First-principles data

Within DFT-r2SCAN, LaMnNi$_4$ (Cmmm) is found to have a total magnetic moment per atom of 0.81 μ_B/atom.
F$_9$K$_3$Mn$_2$ (R3m) was studied in r2SCAN+U, where its total magnetic moment per atom equals 0.57 μ_B/atom.
Within DFT-r2SCAN, GeNi$_2$PSr (P4/nmm) is found to have a total magnetic moment per atom of 0.00 μ_B/atom.
Co$_3$Fe$_3$O$_8$ (C2/m) was studied in DFT-r2SCAN, where its total magnetic moment per atom equals 0.07 μ_B/atom.
Within DFT-r2SCAN, Li2BaTe2 (P-3m1) is found to have a total magnetic moment per atom of 0.00 μ_B/atom.
Na$_8$O$_9$P$_2$ (R-3) was studied in DFT-r2SCAN, where its total magnetic moment per atom equals 0.00 μ_B/atom.
sodium iridate (Na$_2$IrO$_3$) (Immm) was studied in DFT-r2SCAN, where its total magnetic moment per atom equals 0.00 μ_B/atom.
Within DFT-PBE, GeTa$_3$Te$_6$ (Cmc2$_1$) is found to have a total magnetic moment per atom of 0.00 μ_B/atom.
Within r2SCAN+rVV10, C$_4$F$_2$O$_2$Tl (P-1) is found to have a total magnetic moment per atom of 0.00 μ_B/atom.
Within DFT-r2SCAN, Be$_2$Cs$_2$O$_{12}$S$_3$ (Imm2) is found to have a total magnetic moment per atom of 0.00 μ_B/atom.
sodium yttrium bromide (Na$_3$YBr$_6$) (P2$_1$/c) was studied in r2SCAN+rVV10, where its total magnetic moment per atom equals 0.00 μ_B/atom.
Rb₂LiCoF₆ (P6₃mc) was studied in r2SCAN+U (remark: the magnetic order is undecided), where its total magnetic moment per atom equals 0.00 μ_B/atom.
CuIr$_2$Tb$_2$Zn (C2/m) was studied in DFT-r2SCAN (remark: 4f moments left out), where its total magnetic moment per atom equals 0.00 μ_B/atom.
BN$_4$NiSc$_4$ (P4/nmm) was studied in DFT-r2SCAN, where its total magnetic moment per atom equals 0.00 μ_B/atom.
rock-salt holmium monosulfide was studied in DFT-r2SCAN (remark: 4f moments left out), where its total magnetic moment per atom equals 0.00 μ_B/atom.
Within DFT-r2SCAN, HgPd$_6$Zn (P4/mmm) is found to have a total magnetic moment per atom of 0.00 μ_B/atom.
F$_6$Fe$_2$Rb (Imma) was studied in DFT-r2SCAN (remark: the magnetic order is undecided), where its total magnetic moment per atom equals 0.51 μ_B/atom.
Within DFT-r2SCAN, Al$_2$CoLa (Cmcm) is found to have a total magnetic moment per atom of 0.00 μ_B/atom.
Within r2SCAN+rVV10, indium(III) selenide (In$_2$Se$_3$) (P-3m1) is found to have a total magnetic moment per atom of 0.00 μ_B/atom.
Within r2SCAN+rVV10, CsMnCu3As2 (Pnma) is found to have a total magnetic moment per atom of 0.00 μ_B/atom.
Within r2SCAN+U, F$_{12}$Mn$_2$V$_3$ (C2) (remark: the magnetic order is undecided) is found to have a total magnetic moment per atom of 0.00 μ_B/atom.
Within DFT-r2SCAN, Cs$_2$GeI$_6$Sn (Fm-3m) is found to have a total magnetic moment per atom of 0.00 μ_B/atom.
Mo$_2$N$_3$Ta (Pmn2$_1$) was studied in DFT-PBE, where its total magnetic moment per atom equals 0.00 μ_B/atom.
CaMn$_2$O$_5$ (Cmcm) was studied in r2SCAN+U, where its total magnetic moment per atom equals 0.75 μ_B/atom.